Hf2In3Zr(010) surface (No. 65), 13.1 Å thin film by HSE06 → electronic density of states near the Fermi level (within about 0.2 eV) 0.525 states/eV per atom